Calculated properties

formula & space group & theory & result \\
\hline
KPm$_2$AgS$_4$ & Cmcm & r2SCAN+rVV10 & electron effective mass m$_e$* along the a direction 0.35 m0; electron effective mass along the b axis 1.0 m0; effective electron mass in the c direction 8.1 m0 \\
CaMgB$_{12}$ & P4/mmm & r2SCAN meta-GGA & conduction-band effective mass parallel to the ab plane 0.29 m0; effective electron mass in the c direction 0.34 m0 \\
AgSnBr$_3$ & P2$_1$/m & r2SCAN+rVV10 & electron effective mass along the b axis 0.28 m0; effective electron mass at 26° to the [101] direction 0.68 m0; effective electron mass at 11° to the [10$\bar{1}$] direction 1.3 m0 \\
C$_{12}$H$_{22}$O$_4$ & P$\bar{1}$ & r2SCAN+rVV10 & electron effective mass m$_e$* at 3° from the (001) normal 1.5 m0; effective mass of electrons at an angle of 7° to the crystallographic a axis 2.9 m0; m$_e$* at 16° from the (010) plane normal 5.0 m0 \\